First-principles data

monoclinic TbErCl6 [C2] | r2SCAN+rVV10 shifted to the HSE06 gap | static index of refraction (electronic only): 1.74 | optical dielectric constant: 3.01 | index of refraction n for 589 nm light: 1.76 | double refraction at long wavelengths: 0.030 | birefringence at 589 nm: 0.032 | Abbe value: 39
Cs2MgZnAs2 [Ibam] | r2SCAN+rVV10 shifted to the HSE06 gap | static index of refraction (electronic only): 2.74 | optical dielectric constant: 7.51 | index of refraction n for 589 nm light: 3.22 | double refraction at long wavelengths: 0.160 | birefringence at 589 nm: 0.381 | absorption threshold for vertical transitions at α = 1 μm⁻¹: 2.00 eV
SrMg2Bi2 [I4/mmm] | r2SCAN shifted to the HSE06 gap + spin-orbit coupling | static index of refraction (electronic only): 3.97 | optical dielectric constant: 15.7 | index of refraction n for 589 nm light: 4.38 | double refraction at long wavelengths: 0.753 | birefringence at 589 nm: 0.089 | absorption threshold for vertical transitions at α = 1 μm⁻¹: 0.61 eV
C6H4BF3O2 [P-1] | r2SCAN+rVV10 shifted to the HSE06 gap | static index of refraction (electronic only): 1.69 | optical dielectric constant: 2.85 | index of refraction n for 589 nm light: 1.73 | double refraction at long wavelengths: 0.377 | birefringence at 589 nm: 0.420 | Abbe value: 25